Computed values

| crystal | case | theory | remark | result |
|---|---|---|---|---|
| SiH3(NMe2) adsorbed on Si(111), with one CH3 on each top Si atom | molecular adsorbate, areal density 0.87 nm⁻² | RPBE-D3//r2SCAN+rVV10 | not checked against measurements | binding energy to the surface (negative if bound) -0.33 eV |
| 1,2,4-triazole adsorbed on hydroxylated monoclinic ZrO2(-111), with 4.5 bridging OH per nm² | molecular adsorbate, areal density 0.75 nm⁻² | rev-vdW-DF2//r2SCAN+rVV10 | not checked against measurements | binding energy to the surface (negative if bound) -1.31 eV |
| CF4 adsorbed on bare anatase TiO2(101) | coverage 0.86 per nm², intact | r2SCAN+rVV10 | not checked against measurements | binding energy to the surface (negative if bound) -0.33 eV |
| PH3 on GaN(0001) with 75% of top Ga sites capped by OH and 25% by H2O | molecular adsorbate, areal density 0.95 nm⁻² | HSE06-D3//r2SCAN+rVV10 | not checked against measurements; the slab has an unscreened polarization field; the surface is metastable, as it has a lower form | binding energy to the surface (negative if bound) -0.34 eV |
| (CH3)2AlCl adsorbed on unterminated TaC(100) | molecular adsorbate, areal density 0.78 nm⁻² | vdW-DF2 | the same calculation in r2SCAN+rVV10 missed its lab check; counts from the monomer, though the vapour can be largely dimers | binding energy to the surface (negative if bound) -1.38 eV |
| CH2CCH2 adsorbed on Si-terminated MnP-type RhSi(011) (axes b < a < c) | - | rev-vdW-DF2 | this method missed its lab check | ΔE_ads (negative for stable adsorption) -1.84 eV; formation energy relative to CH4(g) and H2(g) 2.87 eV |
| HCOOH on amorphous Al2O3 with 7.2 OH/nm² | molecular adsorbate, areal density 0.90 nm⁻² | RPBE-D3//r2SCAN+rVV10 | not checked against measurements; one small patch, and a learned potential made the glass; the surface is metastable, as it has a lower form; at best metastable, as a reacted form is lower in r2SCAN+rVV10 | binding energy to the surface (negative if bound) -1.00 eV |
| AlMe3 adsorbed on α-quartz SiO2(0001) with 9.7 geminal silanols per nm² | molecular adsorbate, areal density 0.70 nm⁻² | RPA+rSE@PBEsol//r2SCAN+rVV10 | not checked against measurements; counts from the monomer, though the vapour can be largely dimers | binding energy to the surface (negative if bound) -0.92 eV |
| CHF3 on 1 ML H-capped 4H-SiC(0001) (one H atop each top Si) | molecular adsorbate, areal density 1.02 nm⁻² | r2SCAN+rVV10 | not checked against measurements | binding energy to the surface (negative if bound) -0.14 eV |
| HfCl4/MgO(100) adsorption system with a bare substrate | molecular adsorbate, areal density 0.71 nm⁻² | r2SCAN+rVV10 | not checked against measurements; a bond of the surface opens | binding energy to the surface (negative if bound) -2.46 eV |
| atomic N adsorbed on a-HfO2 with 6.7 OH nm⁻² | surface coverage 0.84 /nm² | rev-vdW-DF2//r2SCAN+rVV10 | not checked against measurements; one small patch, and a learned potential made the glass; a bond of the surface opens | binding energy to the surface (negative if bound) -1.94 eV; E_ad referenced to 0.5 N2 3.22 eV |
| SiH2(NEt2)2 adsorbed on bare W(110) | molecular adsorbate, areal density 0.67 nm⁻² | rev-vdW-DF2 | the same calculation in r2SCAN+rVV10 missed its lab check; at best metastable, as a reacted form is lower in r2SCAN+rVV10 | binding energy to the surface (negative if bound) -3.54 eV |